Computed values

Task: estimate the PET-MAD-S 1.6 (machine-learned potential) result for Ta3W2Mo3 (Imm2) (ε_biax = -0.5% in the (010) plane).
Answer: volume 16 Å³ per atom

Task: estimate the DFT-PBEsol result for HfNbCoSi2 (I-4m2).
Answer: volume 15 Å³ per atom

Task: estimate the vdW-DF2 result for In5C3N (P63mc) (ε_biax = -1.5% in the (10-10) plane).
Answer: volume 18 Å³ per atom

Task: estimate the DFT-HSE06 result for RuAgF6 (P-31c) (at p = 5 GPa).
Answer: volume 13 Å³ per atom